| crystal | space group | functional | EFG Vzz (Mn) [×10²¹ V/m²] | η of the EFG at Mn | magnitude of the Mn quadrupole coupling constant [MHz] | highest NQR transition frequency for Mn [MHz] | EFG Vzz (Mo) [×10²¹ V/m²] | η of the EFG at Mo |
|---|---|---|---|---|---|---|---|---|
| monoclinic MnMoSe₄ | Cm, monoclinic | r2SCAN+rVV10 | -2.08 | 0.57 | 16.6 | 4.71 | -7.07 | 0.90 |